In-Ga-Zn oxide (amorphous, 2:3:1 metal atomic ratio), O atom (neighbours Ga at 1.85 Å (which has 4 O), In at 2.19 Å (6 O), In at 2.43 Å (5 O), In at 2.50 Å (6 O); 2.85 Å from the defect) at interstitial H (charge -1; as H on metal; nearest metals In at 1.7 Å, In at 3.0 Å, Ga at 3.1 Å, Ga at 3.3 Å and Ga at 3.6 Å) by LAK on r2SCAN geometries (remark: such values missed their lab check; a learned potential made the glass; usually not the lowest form at this charge) → quadrupole coupling C_Q of ¹⁷O 3.31 MHz, field-gradient asymmetry η 0.70
CoSi (P213), S trapped at a vacancy of Co, S next to 3 Co and 5 Si by r2SCAN → vibrational energy ħω of S in the fixed host (lowest of three modes) 32 meV, vibrational energy ħω of S in the fixed host (middle of three modes) 35 meV, vibrational energy ħω of S in the fixed host (highest of three modes) 42 meV
amorphous form of Ga₂O₃, Ga atom (bonded to 4 O; 3.73 Å from the defect) at an O vacancy with one H 3.0 Å away (charge -1; as H on metal; the missing O was bonded to 3 Ga; the metals nearest to the vacant site are Ga at 1.5 Å, Ga at 1.8 Å, Ga at 2.3 Å, Ga at 3.2 Å and Ga at 3.5 Å) by HSE06 on r2SCAN geometries (remark: such values missed their lab check; a learned potential made the glass; metals trap two of the electrons) → quadrupole coupling C_Q of ⁷¹Ga -23.5 MHz
In-Ga-Zn oxide (amorphous, 10:1:1 metal atomic ratio), Ga atom (bonded to 6 O; to 5 O without the defect; 2.84 Å from the defect) at interstitial H (charge -1; as a hydroxyl; nearest metals In at 2.5 Å, In at 2.7 Å, In at 2.8 Å, Ga at 2.8 Å and Ga at 2.9 Å) by LAK on r2SCAN geometries (remark: such values missed their lab check; a learned potential made the glass; it may ionize in a larger cell; metals trap two of the electrons, and in HSE06 such forms are almost never as stable as charge +1) → quadrupole coupling C_Q of ⁷¹Ga 19.4 MHz